{"compound": "BaCuBSe3", "space_group": "C2/m", "system": "at 6 GPa", "method": "PBEsol", "remark": "without LO-TO splitting", "highest zone-center phonon [cm-1]": 744}
{"compound": "K2SrOsO6", "space_group": "Fm-3m", "method": "r²SCAN", "remark": "doubtful", "hole mass (harmonic mean over directions) [m_e]": 2.815}